Calculated properties

Compound  Space group  System  Theory  Remark  Formation energy [eV]
trigonal magnesium cadmium zinc sulfide (Mg<sub>2</sub>CdZnS<sub>4</sub>)  P3m1, No. 156  neutral sulfur vacancy (site 4 of 8), 48-atom simulation cell, with respect to the elemental phases  optPBE-vdW  doubtful: it includes the strain energy of another functional's geometry  3.0
ZrSHCl  R3m  neutral Cl-on-S antisite, 28-atom cell, from the pure elements  HSE06+D3(BJ)  doubtful: it includes the strain energy of another functional's geometry  1.2